Computed values

non-crystalline SiO₂ of normal mass density from a bond-switching simulation, one CO molecule, passing through a ring of 7 Si and 7 O at one periodic cell's bottleneck, centred 2.36 Å from the nearest atom of the undisturbed structure, closest contact 2.57 Å between C of the gas and O of the glass by transition-state theory on r²SCAN+rVV10 (remark: not checked against measurements; the glass is a bond-switching model; uncertain by an order of magnitude or more; a real film may be far more permeable) => log10 of the permeability in mol/(m s Pa) (that cell's, dilute gas, 25 °C) -23.3, log10 of the permeability in mol/(m s Pa) (that cell's, dilute gas, 200 °C) -20.4, log10 of the permeability in mol/(m s Pa) (that cell's, dilute gas, 400 °C) -18.9, log10 of the permeability in mol/(m s Pa) (that cell's, dilute gas, 900 °C) -17.3
amorphous-phase Al₂SiO₅, one H2 molecule by transition-state theory on r²SCAN on r²SCAN+rVV10 geometries (remark: not checked against measurements; a learned potential made the glass; uncertain by an order of magnitude or more; a real film may be far more permeable) => log10 of the permeability in mol/(m s Pa) (dilute gas, 25 °C, median over 5 cells) -38.8, log10 of the permeability in mol/(m s Pa) (dilute gas, 200 °C, median over 5 cells) -29.4, log10 of the permeability in mol/(m s Pa) (dilute gas, 400 °C, median over 5 cells) -24.6, log10 of the permeability in mol/(m s Pa) (dilute gas, 900 °C, median over 5 cells) -19.7